Calculated properties

| formula | method | result |
|---|---|---|
| oxygen adsorbed on Pt(111) strained by -4% | PET-MAD (a learned potential) | adsorption energy of oxygen at a coverage of 1/4 ML -1.78 eV; O adsorption energy (θ = 1/4 → 1/2 ML) -0.775 eV; differential O chemisorption energy (1/2 → 1 ML) 0.646 eV; wavenumber of the perpendicular mode of adsorbed O at 1/4 ML 502 cm⁻¹ |
| O adsorbed on monolayer Re on Ir(111) under +2% strain | RPA (GPAW) | adsorption energy of oxygen at a coverage of 1/4 ML -3.49 eV; O adsorption energy (θ = 1/4 → 1/2 ML) -3.47 eV; differential O chemisorption energy (1/2 → 1 ML) -3.24 eV |
| O adsorbed on monolayer Pd on Au(111) under -3% strain | PET-MAD (a learned potential) | adsorption energy of oxygen at a coverage of 1/4 ML -2.31 eV; O adsorption energy (θ = 1/4 → 1/2 ML) -1.65 eV; differential O chemisorption energy (1/2 → 1 ML) -0.394 eV; wavenumber of the perpendicular mode of adsorbed O at 1/4 ML 447 cm⁻¹ |
| O-covered Y(0001) | HSE06 (our DFT code) | adsorption energy of oxygen at a coverage of 1/4 ML -6.58 eV; O adsorption energy (θ = 1/4 → 1/2 ML) -6.51 eV; differential O chemisorption energy (1/2 → 1 ML) -6.41 eV; Φ(1/4 ML) − Φ(clean) 0.01 eV |